Q: What does RPBE on rescaled rev-vdW-DF2 geometries give for an interstitial O atom beneath the Ir(111) surface (the most weakly bound atom of an adsorbed layer of 5.2 O atoms/nm² (3 per cell), with the others left on the surface, most stable site 2.15 to 4.3 Å deep) (remark: the same calculation in rev-vdW-DF2 missed its lab check on pure metals)?
A: The energy relative to O on the surface is 3.83 eV.

Task: estimate the r²SCAN result for an O atom (bonded to 2 Ga and 1 Zn; 2.57 Å from the defect) at interstitial H (charge -1; as a hydroxyl; nearest metals Ga at 2.4 Å, Ga at 2.5 Å, Zn at 2.5 Å, Ga at 2.7 Å and Ga at 2.9 Å) in Ga-Zn-O in the amorphous phase (Ga:Zn at. ratio 1:1) (remark: such values missed their lab check; a learned potential made the glass; metals trap two of the electrons, and in HSE06 such forms are almost never as stable as charge +1; includes a lasting rearrangement of the glass).
Answer: quadrupole coupling C_Q of ¹⁷O 5.78 MHz and field-gradient asymmetry η 0.80

Q: What does harmonic transition-state theory on r²SCAN+rVV10//rev-vdW-DF2 give for the surface reaction HN(CH$_{3}$)$_{2}$_ads → CH$_{3}$NHCH$_{2}$_ads + H_ads on single-crystal Mo(110) (remark: the same calculation in rev-vdW-DF2 missed its lab check on barriers)?
A: The log10 of the forward rate constant in s⁻¹ (200 °C) is 7.1, the log10 of the forward rate constant in s⁻¹ (300 °C) is 8.1, the log10 of the forward rate constant in s⁻¹ (400 °C) is 8.7, the log10 of the backward rate constant in s⁻¹ (300 °C, per site at unit coverages) is 0.5 and the log10 of the reaction probability per collision from the gas (300 °C) is 0.0.

Q: What does r²SCAN ΔSCF on r²SCAN+rVV10 geometries give for a Cl atom (bonded to Al of the surface) of reacted SiCl4 (split into Cl3Si (on Al and N) and Cl (on Al)) on bare AlN(10-10) (coverage 1.08 per nm²) (remark: not checked against measurements; other products may be lower)?
A: The core-level Cl 2p3/2 binding-energy shift (relative to Cl bonded to Si in gaseous SiCl4) is -3.16 eV, the initial-state part of the Cl 2p3/2 shift (relative to Cl bonded to Si in gaseous SiCl4) is -1.74 eV and the final-state (screening) part of the Cl 2p3/2 shift (relative to Cl bonded to Si in gaseous SiCl4) is -1.42 eV.

Q: What does PBEsol give for Al$_{Cu}$ in fcc Cu (remark: this method missed its lab check)?
A: The change in formation energy at a hydrostatic volume change of -1.5% is 43 meV, the change in formation energy at a hydrostatic volume change of +1.5% is -41 meV, the change in formation energy at -2% biaxial strain in the (111) plane is 64 meV, the change in formation energy at +2% biaxial strain in the (111) plane is -79 meV, the change in formation energy at -1% strain under uniaxial stress along [100] is 2 meV and the change in formation energy at +1% strain under uniaxial stress along [100] is -8 meV.

Task: estimate the r²SCAN+rVV10 result for a C atom (bonded to O and 2 C) of intact adsorbed acetylacetone (enol) on bare (0001) face of beta-Si$_{3}$N$_{4}$ (coverage 0.67 per nm²) (remark: the surface is metastable, as it has a lower form; at best metastable, as a reacted form is lower).
Answer: bond length C-O 1.28 Å, shortest bond length C-C 1.45 Å, longest bond length C-C 1.48 Å and height above the adsorbate-free surface's top heavy atom 2.0 Å

Q: What does r²SCAN give for the V$_{N}$-B$_{Si}$ complex in sinoite (Si$_{2}$N$_{2}$O) (charge 0, C1 symmetry)?
A: The bond length B-O (at the defect) is 1.382 Å and the net spin moment is 0 μB.

Q: What does LAK on r²SCAN geometries give for an In atom (bonded to 6 O at 2.10 to 2.39 Å) in amorphous In-Ga-Zn oxide (In:Ga:Zn = 3:1:2) (defect-free, quenched sample 6) (remark: such values missed their lab check, which had only other elements; a learned potential made the glass)?
A: The quadrupole coupling C_Q of ¹¹⁵In is 206 MHz.

Task: estimate the ωB97M-V//ωB97X-D3(BJ) result for the gas-phase dissociation NBr3⁺ → NBr2 + Br⁺ (remark: not checked against measurements).
Answer: dissociation energy at 0 K 3.83 eV

Task: estimate the LDA result for Hf$_{0.5}$Zr$_{0.5}$O$_{2}$ (polar orthorhombic Pca2₁) doped with Be on 3.12% of the cation sublattice and charge-balanced by vacancies on 1.56% of O sites ((001) film at -2% biaxial strain, one quasi-random Zr16Hf15BeO63 cell) (remark: not checked against measurements).
Answer: lattice constant a 5.087 Å, lattice constant b 4.895 Å and lattice constant c 5.101 Å

Q: What does rev-vdW-DF2 on r²SCAN+rVV10 geometries give for single Pd atom on free-standing ML 1H-MoSe$_{2}$ with one empty Se column (remark: the same calculation in r2SCAN+rVV10 missed its lab check)?
A: The binding energy (at its deepest site, against the free atom, positive if bound) is 3.94 eV, the energy relative to the free atom (at the transition state for passing through) is -1.44 eV, the energy relative to an adatom on the pristine sheet (at its deepest site) is -1.77 eV and the energy relative to an adatom on the pristine sheet (at the transition state for passing through) is 0.73 eV.

Q: What does TASK on r²SCAN geometries give for 3C-SiC (space group F-43m) with 0.926% of the C atoms replaced by Al (4.5×10²⁰ cm⁻³) (periodic array of neutral dopants, at the undoped r2SCAN lattice, no spin-orbit coupling) (remark: not checked against measurements)?
A: The share of the conduction band edge on Al is 1.0 % and the spin splitting of the conduction band edge (minority minus majority) is 0.009 eV.

Task: estimate the r²SCAN+rVV10 result for wurtzite AlN with Lu on 8.33% of the cation sites ((0001) film at -2% biaxial strain, one quasi-random Al44Lu4N48 cell, uniform polarization reversal through the layered hexagonal structure).
Answer: volume per cation site (at the transition state) 19.08 Å³, c/a ratio (at the transition state) 1.488 and theoretical band gap (at the transition state) 3.36 eV

Q: What does r²SCAN give for a free-standing (100) nanofilm (thickness 1.1 nm) of CoSi (P2$_{1}$3) (20 atomic layers, both faces Co/Si-terminated and cut 0.87 Å above the next Co/Si layer, with 5.2 O atoms/nm² adsorbed in an ordered layer on the top face, 300 K, current along the more conductive in-plane <100> axis) (remark: not checked against measurements; magnetic here, unlike the bulk, perhaps spuriously; for the clean film: functionals differ widely on its moments)?
A: The ratio to the clean film's ballistic conductance (along the same crystal direction) is 0.809.

Task: estimate the HISS result for a Zn vacancy with added 2 H near the interface of amorphous Al2O3 on amorphous InGaZn4O7 (2.4 Å into the amorphous InGaZn4O7 from interface 1) (remark: one site in one model; includes a wider rearrangement of the stack; not checked against measurements).
Answer: passivation reaction energy (negative if exothermic) exchanging atoms with H2 molecules (Fermi level at mid-gap of amorphous InGaZn4O7) -4.90 eV

Q: What does rev-vdW-DF2 on r²SCAN+rVV10 geometries give for one H2O molecule in HfAl$_{2}$O$_{5}$ with an amorphous structure (at one cell's lowest site, centred 2.26 Å from the nearest atom of the undisturbed glass, closest contact H to O 1.36 Å) (remark: not checked against measurements; a learned potential made the glass; for the intact gas, which may also react with the glass)?
A: The solution energy (from the free gas, negative if bound) is -0.30 eV.